- an extra Mo atom in amorphous SiO2 of ordinary density, built by bond switching, charge +1, mean over cells: r²SCAN+rVV10 on r²SCAN geometries (remark: not checked against measurements; the glass is a bond-switching model) energy barrier to migrate 10 Å from the most stable site 0.74 eV
- an extra Ca atom in amorphous In2O3, charge +2, mean over cells: PBEsol on r²SCAN geometries (remark: not checked against measurements; a learned potential made the glass) energy barrier to migrate 10 Å from the most stable site 2.53 eV
- interstitial Bi in porous organosilicate glass (SiCOH) (methyl:Si ratio 2:3), defect charge 0, ensemble average over cells: PBEsol on r²SCAN geometries (remark: not checked against measurements; the glass is a bond-switching model) energy barrier to migrate 10 Å from the most stable site 0.11 eV
- additional Ta atom in F-doped silica glass (SiOF) with 7% F, defect charge +1, ensemble average over cells: HSE06 on r²SCAN geometries (remark: not checked against measurements; the glass is a bond-switching model; a saddle is unconfirmed; a lower path may be missing; an electronic state is unsure) energy barrier to migrate 10 Å from the most stable site 3.69 eV
- Ge atom inserted into amorphous ZrO2, defect charge +4, ensemble average over cells: HSE06 on r²SCAN geometries (remark: not checked against measurements; a learned potential made the glass; a lower path may be missing; a saddle is unconfirmed) energy barrier to migrate 10 Å from the most stable site 4.14 eV
- Ni atom inserted into amorphous Ga2O3, defect charge +2, ensemble average over cells: r²SCAN+rVV10 on r²SCAN geometries (remark: not checked against measurements; a learned potential made the glass) energy barrier to migrate 10 Å from the most stable site 2.61 eV
- an extra Mo atom in amorphous TiSi2O6, charge 0, mean over cells: DD-PBE0 on r²SCAN geometries (remark: not checked against measurements; a learned potential made the glass; charge or spin leaves the guest in some cells; an electronic state is unsure) energy barrier to migrate 10 Å from the most stable site 2.66 eV
- Mo atom inserted into amorphous Hf2Si2O5N2, defect charge +2, ensemble average over cells: DD-PBE0 on r²SCAN geometries (remark: not checked against measurements; a learned potential made the glass) energy barrier to migrate 10 Å from the most stable site 3.55 eV
- Ni atom inserted into amorphous GeO2, defect charge 0, ensemble average over cells: r²SCAN+rVV10 on r²SCAN geometries (remark: not checked against measurements; a learned potential made the glass; charge or spin leaves the guest in some cells; an electronic state is unsure) energy barrier to migrate 10 Å from the most stable site 2.39 eV
- Ir atom inserted into amorphous La2Hf2O7, defect charge +1, ensemble average over cells: DD-PBE0 on r²SCAN geometries (remark: not checked against measurements; a learned potential made the glass; a lower path may be missing) energy barrier to migrate 10 Å from the most stable site 2.76 eV
- an extra Cs atom in amorphous La2O3, charge +1, mean over cells: PBEsol on r²SCAN geometries (remark: not checked against measurements; a learned potential made the glass; a saddle is unconfirmed; a lower path may be missing; the glass settles at the lowest site, which raises the barrier) energy barrier to migrate 10 Å from the most stable site 2.88 eV
- Mo atom inserted into amorphous La2Si2O7, defect charge 0, ensemble average over cells: HSE06 on r²SCAN geometries (remark: not checked against measurements; a learned potential made the glass) energy barrier to migrate 10 Å from the most stable site 2.72 eV
- Y interstitial in a-SiBCN with 8% H, defect charge +1, ensemble average over cells: r2SCAN (remark: not checked against measurements; the glass is a bond-switching model; the guest binds to a flaw of the glass in some cells; may be too low, as a lower state was found; a lower path may be missing) energy barrier to migrate 10 Å from the most stable site 4.03 eV
- W atom inserted into amorphous SiO2, defect charge +1, ensemble average over cells: PBEsol on r²SCAN geometries (remark: the same calculation in r2SCAN missed its lab check; a learned potential made the glass; an electronic state is unsure) energy barrier to migrate 10 Å from the most stable site 2.40 eV
- Ir atom inserted into amorphous Hf2Si2O5N2, defect charge 0, ensemble average over cells: r²SCAN+rVV10 on r²SCAN geometries (remark: not checked against measurements; a learned potential made the glass) energy barrier to migrate 10 Å from the most stable site 3.11 eV
- Ti atom inserted into amorphous HfAl2O5, defect charge +4, ensemble average over cells: r²SCAN+rVV10 on r²SCAN geometries (remark: not checked against measurements; a learned potential made the glass; a lower path may be missing) energy barrier to migrate 10 Å from the most stable site 4.95 eV
- interstitial Ir in porous organosilicate glass (SiCOH) (methyl:Si ratio 2:3), defect charge 0, ensemble average over cells: HSE06 on r²SCAN geometries (remark: not checked against measurements; the glass is a bond-switching model; a saddle is unconfirmed) energy barrier to migrate 10 Å from the most stable site 2.01 eV
- Ta atom inserted into amorphous SiO2, defect charge +1, ensemble average over cells: HSE06 on r²SCAN geometries (remark: the same calculation in r2SCAN missed its lab check; a learned potential made the glass; a lower path may be missing; an electronic state is unsure) energy barrier to migrate 10 Å from the most stable site 3.64 eV
- Ru atom inserted into amorphous Hf2Si2O5N2, defect charge +1, ensemble average over cells: PBEsol on r²SCAN geometries (remark: not checked against measurements; a learned potential made the glass; a lower path may be missing; an electronic state is unsure) energy barrier to migrate 10 Å from the most stable site 2.35 eV
- an extra Co atom in amorphous Sc2O3, charge 0, mean over cells: PBEsol on r²SCAN geometries (remark: not checked against measurements; a learned potential made the glass; a lower path may be missing; an electronic state is unsure) energy barrier to migrate 10 Å from the most stable site 1.56 eV
- W atom inserted into amorphous Al3O3N, defect charge 0, ensemble average over cells: DD-PBE0 on r²SCAN geometries (remark: not checked against measurements; a learned potential made the glass; charge or spin leaves the guest in some cells; an electronic state is unsure; a lower path may be missing) energy barrier to migrate 10 Å from the most stable site 4.38 eV
- an extra Au atom in hydrogenated amorphous silicon nitride (SiN:H) with 20% H, charge +1, mean over cells: r2SCAN (remark: not checked against measurements; the glass is a bond-switching model; the guest binds to a flaw of the glass in some cells) energy barrier to migrate 10 Å from the most stable site 2.26 eV
- an extra Ir atom in amorphous Zr2Al2O7, charge +1, mean over cells: r2SCAN (remark: not checked against measurements; a learned potential made the glass; a lower path may be missing) energy barrier to migrate 10 Å from the most stable site 3.88 eV
- an extra Ir atom in amorphous Ta3N5, charge +2, mean over cells: r2SCAN (remark: not checked against measurements; a learned potential made the glass; a lower path may be missing; charge or spin leaves the guest in some cells) energy barrier to migrate 10 Å from the most stable site 2.53 eV